Calculated properties

1. HfNi2Si2 (space group I4/mmm), -0.75% uniaxial strain along [100]: HSE06 D(E) averaged from about 0.2 eV below to about 0.2 eV above EF 0.322 states/eV per atom
2. Gd2BiO2 (space group I4/mmm): r2SCAN D(E) averaged from about 0.2 eV below to about 0.2 eV above EF 0.124 states/eV per atom, spin polarisation in the vicinity of the Fermi level -3.30 %, maximum local spin moment 6.754 Bohr magnetons